Task: estimate the PBE0-D3(BJ)/SMD//B3LYP-D4 result for the reaction of NH2OH with GeH(OH)2(SiH3) in water to give GeH(OH)2(ONH2) and SiH4 (in pure water, 1 M undissociated molecules, continuum solvation only) (remark: checked against only a few measurements).
Answer: G(products) − G(reactants) at 25 °C -15.5 kJ mol⁻¹

Task: estimate the LC-ωPBE-D3(BJ)/SMD//B3LYP-D4 result for the reaction of HOCl with Ge(OH)3(SiH3) in water to give HCl and Ge(OH)3(OSiH3) (in pure water, 1 M undissociated molecules, continuum solvation only) (remark: checked against only a few measurements).
Answer: G(products) − G(reactants) at 25 °C -360.5 kJ mol⁻¹

Task: estimate the PBE0-D3(BJ)/SMD//B3LYP-D4 result for the aqueous reaction Si(OH)3(N(CH3)(SiH3)) + H3PO4 → SiH3(NHCH3) + Si(OH)3(OP(O)(OH)2) (in pure water, 1 M undissociated molecules, continuum solvation only) (remark: checked against only a few measurements).
Answer: G(products) − G(reactants) at 25 °C -36.3 kJ mol⁻¹

Q: What does r2SCAN-D4/SMD//B3LYP-D4 give for the aqueous reaction HOCl + H14Si9 (SMILES [SiH2]1[SiH]2[SiH2][SiH]3[SiH2][SiH]1[SiH2][SiH]3[SiH2]2) → HCl + H14OSi9 (SMILES O[Si]12[SiH2][SiH]3[SiH2][SiH]([SiH2][SiH]1[SiH2]3)[SiH2]2) (undissociated molecules at 1 mol/L in pure water, no explicit solvent) (remark: checked against only a few measurements)?
A: The G(products) − G(reactants) at 25 °C is -309.9 kJ mol⁻¹.

Task: estimate the ωB97M-V/C-PCM//B3LYP-D4 result for the aqueous reaction H14N6Si4 (SMILES N[Si]1(N)N[SiH2]N[SiH2]N[SiH2]N1) + H3PO4 → Si(NH2)2(OP(O)(OH)2)(NHSiH2NHSiH2NHSiH2NH2) (undissociated molecules at 1 mol/L in pure water, no explicit solvent) (remark: checked against only a few measurements).
Answer: G(products) − G(reactants) at 25 °C -39.9 kJ mol⁻¹

Task: estimate the ωB97M-V/C-PCM//B3LYP-D4 result for the aqueous reaction H2O2 + Si(OH)3(OIn(OH)2(H2O)) → In(OH)2(OOH)(H2O) + Si(OH)4 (undissociated molecules at 1 mol/L in pure water, no explicit solvent) (remark: checked against only a few measurements).
Answer: G(products) − G(reactants) at 25 °C 30.9 kJ mol⁻¹

Q: What does PBE0-D3(BJ)/SMD//B3LYP-D4 give for the aqueous reaction H2O + H16Ge10 (SMILES [GeH2]1[GeH]2[GeH2][GeH]3[GeH2][GeH]1[GeH2][GeH]([GeH2]2)[GeH2]3) → H18Ge10O (SMILES [OH][GeH2][GeH]1[GeH2][GeH]2[GeH2][GeH2][GeH2][GeH]([GeH2]1)[GeH2]2) (in pure water, 1 M undissociated molecules, continuum solvation only) (remark: checked against only a few measurements)?
A: The G(products) − G(reactants) at 25 °C is 59.1 kJ mol⁻¹.

Q: What does ωB97M-V/SMD//B3LYP-D4 give for the aqueous reaction H2O2 + Cd(OH)(TeH)(H2O)2 → H2O + Cd(OH)(OTeH)(H2O)2 (undissociated molecules at 1 mol/L in pure water, no explicit solvent) (remark: checked against only a few measurements)?
A: The G(products) − G(reactants) at 25 °C is -150.2 kJ mol⁻¹ and the electronic energy change of the reaction is -167.5 kJ mol⁻¹.

Q: What does ωB97M-V/C-PCM//B3LYP-D4 give for the reaction of H2O with Ge(OH)3(NHGeF3) in water to give Ge(OH)3(NH2) and GeF3(OH) (in pure water, 1 M undissociated molecules, continuum solvation only) (remark: checked against only a few measurements)?
A: The G(products) − G(reactants) at 25 °C is -6.3 kJ mol⁻¹.

Task: estimate the ωB97M-V/C-PCM//B3LYP-D4 result for the reaction of CH3C(O)OOH with SiH2(OH)(GeH3) in water to give CH3COOH and SiH(OH)2(GeH3) (in pure water, 1 M undissociated molecules, continuum solvation only) (remark: checked against only a few measurements).
Answer: G(products) − G(reactants) at 25 °C -436.4 kJ mol⁻¹

Q: What does ωB97M-V/C-PCM//B3LYP-D4 give for the reaction of Si(OH)2(CH3)(OSiH3) with NH2OH in water to give CH4 and Si(OH)2(ONH2)(OSiH3) (in pure water, 1 M undissociated molecules, continuum solvation only) (remark: checked against only a few measurements)?
A: The G(products) − G(reactants) at 25 °C is -91.0 kJ mol⁻¹.

Q: What does DLPNO-CCSD(T)/CBS//B3LYP-D4 plus ωB97M-V/SMD solvation give for the aqueous reaction H14N6Si4 (SMILES N[Si]1(N)N[SiH2]N[SiH2]N[SiH2]N1) + H2O → Si(OH)(NH2)2(NHSiH2NHSiH2NHSiH2NH2) (in pure water, 1 M undissociated molecules, continuum solvation only) (remark: checked against only a few measurements)?
A: The G(products) − G(reactants) at 25 °C is -14.0 kJ mol⁻¹.

Q: What does PBE0-D3(BJ)/SMD//B3LYP-D4 give for the reaction of H2O with Zn(OH)(TeH)(H2O)2 in water to give Zn(OH)2(H2O)2 and TeH2 (in pure water, 1 M undissociated molecules, continuum solvation only) (remark: checked against only a few measurements)?
A: The G(products) − G(reactants) at 25 °C is 78.7 kJ mol⁻¹.

Q: What does PBE0-D3(BJ)/SMD//B3LYP-D4 give for the reaction of HBr with Zn(OH)(TeH)(H2O)2 in water to give ZnBr(OH)(H2O)2 and TeH2 (in pure water, 1 M undissociated molecules, continuum solvation only) (remark: checked against only a few measurements)?
A: The G(products) − G(reactants) at 25 °C is -45.5 kJ mol⁻¹.

Task: estimate the r2SCAN-D4/SMD//B3LYP-D4 result for H3PO4 + Zr(OH)3(OSiF3) → SiF3(OP(O)(OH)2) + Zr(OH)4 in water (in pure water, 1 M undissociated molecules, continuum solvation only) (remark: checked against only a few measurements).
Answer: G(products) − G(reactants) at 25 °C 48.2 kJ mol⁻¹

Task: estimate the r2SCAN-D4/SMD//B3LYP-D4 result for the reaction of CH3C(O)OOH with SiF(OH)2(GeH3) in water to give CH3COOH and SiF(OH)2(OGeH3) (in pure water, 1 M undissociated molecules, continuum solvation only) (remark: checked against only a few measurements).
Answer: G(products) − G(reactants) at 25 °C -456.6 kJ mol⁻¹

Task: estimate the PBE0-D3(BJ)/SMD//B3LYP-D4 result for the reaction of SiH3(NH2) with H2O in water to give SiH2(OH)(NH2) and H2 (in pure water, 1 M undissociated molecules, continuum solvation only) (remark: checked against only a few measurements).
Answer: G(products) − G(reactants) at 25 °C -74.5 kJ mol⁻¹

Q: What does DLPNO-CCSD(T)/CBS//B3LYP-D4 plus ωB97M-V/SMD solvation give for the aqueous reaction HOCl + H16Si10 (SMILES [SiH2]1[SiH]2[SiH2][SiH]3[SiH2][SiH]1[SiH2][SiH]([SiH2]2)[SiH2]3) → HCl + H16OSi10 (SMILES O1[SiH2][SiH]2[SiH2][SiH]3[SiH2][SiH]1[SiH2][SiH]([SiH2]2)[SiH2]3) (in pure water, 1 M undissociated molecules, continuum solvation only) (remark: checked against only a few measurements)?
A: The G(products) − G(reactants) at 25 °C is -377.8 kJ mol⁻¹.

Q: What does ωB97M-V/SMD//B3LYP-D4 give for the reaction of Br2 with Al(OH)2(PH2)(H2O) in water to give PH2Br and AlBr(OH)2(H2O) (in pure water, 1 M undissociated molecules, continuum solvation only) (remark: checked against only a few measurements)?
A: The G(products) − G(reactants) at 25 °C is -247.2 kJ mol⁻¹ and the electronic energy change of the reaction is -246.8 kJ mol⁻¹.

Q: What does ωB97M-V/SMD//B3LYP-D4 give for the reaction of Si(NH2)3(SiH3) with H2O2 in water to give Si(NH2)3(OSiH3) and H2O (in pure water, 1 M undissociated molecules, continuum solvation only) (remark: checked against only a few measurements)?
A: The G(products) − G(reactants) at 25 °C is -547.3 kJ mol⁻¹ and the electronic energy change of the reaction is -570.3 kJ mol⁻¹.

Q: What does PBE0-D3(BJ)/SMD//B3LYP-D4 give for the reaction of NH2OH with GeH(OH)(SiH3)2 in water to give GeH(OH)(ONH2)(SiH3) and SiH4 (in pure water, 1 M undissociated molecules, continuum solvation only) (remark: checked against only a few measurements)?
A: The G(products) − G(reactants) at 25 °C is -8.4 kJ mol⁻¹.

Task: estimate the PBE0-D3(BJ)/SMD//B3LYP-D4 result for the aqueous reaction Si(OH)(CH3)(OSiH3)2 + S(O)2(OH)(OOH) → Si(OH)(OCH3)(OSiH3)2 + H2SO4 (undissociated molecules at 1 mol/L in pure water, no explicit solvent) (remark: checked against only a few measurements).
Answer: G(products) − G(reactants) at 25 °C -337.9 kJ mol⁻¹

Q: What does DLPNO-CCSD(T)/CBS//B3LYP-D4 plus ωB97M-V/SMD solvation give for the reaction of HF with SiH2(OH)2 in water to give SiHF(OH)2 and H2 (in pure water, 1 M undissociated molecules, continuum solvation only) (remark: checked against only a few measurements; the continuum hydrates HF too weakly)?
A: The G(products) − G(reactants) at 25 °C is -126.8 kJ mol⁻¹.

Task: estimate the ωB97M-V/SMD//B3LYP-D4 result for the reaction of SiH2F(SiH3) with H2O2 in water to give H2O and SiHF(OH)(SiH3) (in pure water, 1 M undissociated molecules, continuum solvation only) (remark: checked against only a few measurements).
Answer: G(products) − G(reactants) at 25 °C -438.5 kJ mol⁻¹ and electronic energy change of the reaction -456.8 kJ mol⁻¹

Q: What does ωB97M-V/C-PCM//B3LYP-D4 give for the reaction of SiHF(SiH3)2 with NH2OH in water to give SiHF(ONH2)(SiH3) and SiH4 (in pure water, 1 M undissociated molecules, continuum solvation only) (remark: checked against only a few measurements)?
A: The G(products) − G(reactants) at 25 °C is -103.4 kJ mol⁻¹.

Task: estimate the ωB97M-V/SMD//B3LYP-D4 result for the aqueous reaction HF + Mo(O)2(OH)(NHMo(O)2(OH)) → Mo(O)2(OH)(NH2) + Mo(O)2F(OH) (undissociated molecules at 1 mol/L in pure water, no explicit solvent) (remark: checked against only a few measurements; the continuum hydrates HF too weakly).
Answer: G(products) − G(reactants) at 25 °C -81.7 kJ mol⁻¹ and electronic energy change of the reaction -82.1 kJ mol⁻¹

Task: estimate the ωB97M-V/SMD//B3LYP-D4 result for the reaction SiF3(N(CH3)(SiH3)) + H2O → SiH3(NHCH3) + SiF3(OH) in aqueous solution (in pure water, 1 M undissociated molecules, continuum solvation only) (remark: checked against only a few measurements).
Answer: G(products) − G(reactants) at 25 °C -34.7 kJ mol⁻¹ and electronic energy change of the reaction -18.4 kJ mol⁻¹

Task: estimate the r2SCAN-D4/SMD//B3LYP-D4 result for the reaction of HF with GeF3(NH2) in water to give NH3 and GeF4 (in pure water, 1 M undissociated molecules, continuum solvation only) (remark: checked against only a few measurements; the continuum hydrates HF too weakly).
Answer: G(products) − G(reactants) at 25 °C -4.2 kJ mol⁻¹

Q: What does DLPNO-CCSD(T)/CBS//B3LYP-D4 plus ωB97M-V/SMD solvation give for the reaction H2O2 + In(OH)2(NHInF(OH)(H2O))(H2O) → InF(OH)(OOH)(H2O) + In(OH)2(NH2)(H2O) in water (in pure water, 1 M undissociated molecules, continuum solvation only) (remark: checked against only a few measurements)?
A: The G(products) − G(reactants) at 25 °C is 20.5 kJ mol⁻¹.

Q: What does r2SCAN-D4/SMD//B3LYP-D4 give for the reaction of H2O2 with Zn(OH)(TeH)(H2O)2 in water to give H2O and Zn(OH)(OTeH)(H2O)2 (in pure water, 1 M undissociated molecules, continuum solvation only) (remark: checked against only a few measurements)?
A: The G(products) − G(reactants) at 25 °C is -186.2 kJ mol⁻¹.

Q: What does DLPNO-CCSD(T)/CBS//B3LYP-D4 plus ωB97M-V/SMD solvation give for the aqueous-phase reaction between H2O and SnF3(OSi(OH)3) producing Si(OH)4 and SnF3(OH) (in pure water, 1 M undissociated molecules, continuum solvation only) (remark: checked against only a few measurements)?
A: The G(products) − G(reactants) at 25 °C is -11.9 kJ mol⁻¹.

Q: What does LC-ωPBE-D3(BJ)/SMD//B3LYP-D4 give for the reaction of CH3C(O)OOH with SiH3(NH2) in water to give CH3COOH and SiH2(OH)(NH2) (in pure water, 1 M undissociated molecules, continuum solvation only) (remark: checked against only a few measurements)?
A: The G(products) − G(reactants) at 25 °C is -444.0 kJ mol⁻¹.